* cubic CdMg3Te4 (space group P-43m, #215): DFT-r2SCAN mean atomic volume 34.1 Å³/atom